Compound  Symmetry  System  Theory  Calculated band gap E_g [eV]
As₂B₅N₃  Imm2  -  PBEsol  0.00
AlNi₇  I4/mmm  (100) plane strained biaxially by +0.75%  HSE06  0.00